DFT results

Compound & Symmetry & Functional & Result \\
\hline
NbVW6 & P4/mmm & DFT (r2SCAN) & free-carrier plasma energy without interband screening 6.95 eV; lowest plasmon frequency 15.50 eV; Q_LSP (−ε′/ε″) at 633 nm 0.10; solar absorptance αs (opaque) 37 %; visible light transmission (VLT) through a 10 nm film 20 %; width of the energy range where the principal components of Re ε differ in sign 0.00 eV \\
Sr3Mg4 & I4/mmm & DFT (r2SCAN) & free-carrier plasma energy without interband screening 4.36 eV; smallest principal value of unscreened ħω_p 4.01 eV; lowest plasmon frequency 9.00 eV; Q_LSP (−ε′/ε″) at 633 nm 1.1; solar absorptance αs (opaque) 27 %; visible light transmission (VLT) through a 10 nm film 39 % \\
Sc6CuAu5 & Cmmm & DFT (r2SCAN) & free-carrier plasma energy without interband screening 4.46 eV; smallest principal value of unscreened ħω_p 4.16 eV; lowest plasmon frequency 12.16 eV; Q_LSP (−ε′/ε″) at 633 nm 0.55; solar absorptance αs (opaque) 41 %; visible light transmission (VLT) through a 10 nm film 59 % \\
Sr3Si5 & P-62m & DFT (r2SCAN) & free-carrier plasma energy without interband screening 2.48 eV; smallest principal value of unscreened ħω_p 2.39 eV; lowest plasmon frequency 13.53 eV; solar absorptance αs (opaque) 58 %; visible light transmission (VLT) through a 10 nm film 28 %; width of the energy range where the principal components of Re ε differ in sign 0.00 eV \\
Pt9InSn2 & P4/mmm & DFT (r2SCAN) & free-carrier plasma energy without interband screening 2.47 eV; lowest plasmon frequency 19.86 eV; solar absorptance αs (opaque) 40 %; visible light transmission (VLT) through a 10 nm film 10 %; width of the energy range where the principal components of Re ε differ in sign 0.00 eV; mean interband ε″ (800–2500 nm) 27 \\
La2AuGa & P4/mmm & DFT (r2SCAN) & free-carrier plasma energy without interband screening 4.25 eV; smallest principal value of unscreened ħω_p 4.13 eV; lowest plasmon frequency 11.75 eV; Q_LSP (−ε′/ε″) at 633 nm 0.41; solar absorptance αs (opaque) 37 %; visible light transmission (VLT) through a 10 nm film 26 % \\
CoNi3 & P6_3/mmc & DFT (r2SCAN) & free-carrier plasma energy without interband screening 6.69 eV; smallest principal value of unscreened ħω_p 6.55 eV; Q_LSP (−ε′/ε″) at 633 nm 0.60; solar absorptance αs (opaque) 27 %; visible light transmission (VLT) through a 10 nm film 16 %; width of the energy range where the principal components of Re ε differ in sign 0.00 eV \\
BaAuSn4 & Cmcm & DFT (r2SCAN) & free-carrier plasma energy without interband screening 4.39 eV; smallest principal value of unscreened ħω_p 2.57 eV; lowest plasmon frequency 11.67 eV; Q_LSP (−ε′/ε″) at 633 nm 0.19; solar absorptance αs (opaque) 34 %; visible light transmission (VLT) through a 10 nm film 17 % \\
YbZrAs2 & R-3m & DFT (r2SCAN) & free-carrier plasma energy without interband screening 2.18 eV; lowest plasmon frequency 17.57 eV; solar absorptance αs (opaque) 56 %; visible light transmission (VLT) through a 10 nm film 34 %; width of the energy range where the principal components of Re ε differ in sign 0.00 eV; mean interband ε″ (800–2500 nm) 23 \\
L12 erbium trialuminide & - & DFT (r2SCAN) & free-carrier plasma energy without interband screening 6.10 eV; lowest plasmon frequency 15.33 eV; solar absorptance αs (opaque) 40 %; visible light transmission (VLT) through a 10 nm film 12 %; mean interband ε″ (800–2500 nm) 11 \\
La2YZn2Ga2 & R-3m & DFT (r2SCAN) & free-carrier plasma energy without interband screening 2.93 eV; smallest principal value of unscreened ħω_p 2.28 eV; lowest plasmon frequency 12.51 eV; Q_LSP (−ε′/ε″) at 633 nm 0.32; solar absorptance αs (opaque) 38 %; visible light transmission (VLT) through a 10 nm film 19 % \\
SrAu8Zn4 & I4/mmm & DFT (r2SCAN) & free-carrier plasma energy without interband screening 5.97 eV; smallest principal value of unscreened ħω_p 5.83 eV; Q_LSP (−ε′/ε″) at 633 nm 1.4; solar absorptance αs (opaque) 22 %; visible light transmission (VLT) through a 10 nm film 28 %; width of the energy range where the principal components of Re ε differ in sign 0.00 eV \\
Sc2MgGa & Fm-3m & DFT (r2SCAN) & free-carrier plasma energy without interband screening 3.02 eV; lowest plasmon frequency 13.39 eV; interband absorption onset energy 0.54 eV; Q_LSP (−ε′/ε″) at 633 nm 0.23; solar absorptance αs (opaque) 45 %; visible light transmission (VLT) through a 10 nm film 25 % \\
TaNbRuPt & Pmmm & DFT (r2SCAN) & free-carrier plasma energy without interband screening 7.10 eV; smallest principal value of unscreened ħω_p 6.93 eV; lowest plasmon frequency 13.45 eV; solar absorptance αs (opaque) 36 %; visible light transmission (VLT) through a 10 nm film 14 %; width of the energy range where the principal components of Re ε differ in sign 0.00 eV \\
Ti2NbAlC & P4/mmm & DFT (r2SCAN) & free-carrier plasma energy without interband screening 2.18 eV; smallest principal value of unscreened ħω_p 2.11 eV; lowest plasmon frequency 17.60 eV; solar absorptance αs (opaque) 48 %; visible light transmission (VLT) through a 10 nm film 21 %; width of the energy range where the principal components of Re ε differ in sign 0.00 eV \\
UFe3B2 & P6/mmm & DFT (r2SCAN) & free-carrier plasma energy without interband screening 4.12 eV; smallest principal value of unscreened ħω_p 3.20 eV; lowest plasmon frequency 14.23 eV; Q_LSP (−ε′/ε″) at 633 nm 0.03; solar absorptance αs (opaque) 41 %; visible light transmission (VLT) through a 10 nm film 20 % \\
ThNiIn & P-62m & DFT (r2SCAN) & free-carrier plasma energy without interband screening 2.84 eV; smallest principal value of unscreened ħω_p 2.40 eV; lowest plasmon frequency 13.65 eV; Q_LSP (−ε′/ε″) at 633 nm 0.00; solar absorptance αs (opaque) 41 %; visible light transmission (VLT) through a 10 nm film 18 % \\
Ho2Ni2In & Cmmm & DFT (r2SCAN) & free-carrier plasma energy without interband screening 4.50 eV; smallest principal value of unscreened ħω_p 2.77 eV; lowest plasmon frequency 12.76 eV; Q_LSP (−ε′/ε″) at 633 nm 0.39; solar absorptance αs (opaque) 40 %; visible light transmission (VLT) through a 10 nm film 31 % \\
NbMo3B4 & Amm2 & DFT (r2SCAN) & free-carrier plasma energy without interband screening 5.26 eV; Q_LSP (−ε′/ε″) at 633 nm 0.11; solar absorptance αs (opaque) 37 %; visible light transmission (VLT) through a 10 nm film 24 %; width of the energy range where the principal components of Re ε differ in sign 0.00 eV; mean interband ε″ (800–2500 nm) 48 \\
TiNiRhIn & I-4m2 & DFT (r2SCAN) & free-carrier plasma energy without interband screening 2.02 eV; smallest principal value of unscreened ħω_p 1.61 eV; lowest plasmon frequency 13.13 eV; solar absorptance αs (opaque) 45 %; visible light transmission (VLT) through a 10 nm film 17 %; width of the energy range where the principal components of Re ε differ in sign 0.00 eV \\
Zr2B3 & Cmcm & DFT (r2SCAN) & free-carrier plasma energy without interband screening 4.06 eV; smallest principal value of unscreened ħω_p 3.40 eV; lowest plasmon frequency 20.33 eV; solar absorptance αs (opaque) 48 %; visible light transmission (VLT) through a 10 nm film 24 %; width of the energy range where the principal components of Re ε differ in sign 0.00 eV \\
ordered ZrZnIn0.5Ga0.5 & P-6m2 & DFT (r2SCAN) & free-carrier plasma energy without interband screening 3.23 eV; smallest principal value of unscreened ħω_p 2.42 eV; lowest plasmon frequency 14.86 eV; solar absorptance αs (opaque) 48 %; visible light transmission (VLT) through a 10 nm film 28 %; width of the energy range where the principal components of Re ε differ in sign 0.00 eV \\
La2Cu7In3 & P2/m & DFT (r2SCAN) & free-carrier plasma energy without interband screening 4.44 eV; smallest principal value of unscreened ħω_p 3.88 eV; lowest plasmon frequency 12.17 eV; Q_LSP (−ε′/ε″) at 633 nm 0.37; solar absorptance αs (opaque) 36 %; visible light transmission (VLT) through a 10 nm film 31 % \\
RhAu3Zn7 & Cmcm & DFT (r2SCAN) & free-carrier plasma energy without interband screening 5.81 eV; smallest principal value of unscreened ħω_p 5.54 eV; lowest plasmon frequency 11.69 eV; Q_LSP (−ε′/ε″) at 633 nm 0.95; solar absorptance αs (opaque) 25 %; visible light transmission (VLT) through a 10 nm film 26 % \\